Computed values

formula  symmetry  method  result
Li2MgSn  F-43m  GGA-PBE  V/N 20 Å3/atom
Ba2HfSe4  I4/mmm  r²SCAN+rVV10  calculated minimum direct band gap 0.96 eV
Rb3Yb2H7  I4/mmm, no. 139  GGA-PBE  calculated minimum direct band gap 0.09 eV
TlAuTe3  C2/c  r²SCAN+rVV10  net magnetic moment μ 0.0 μB per atom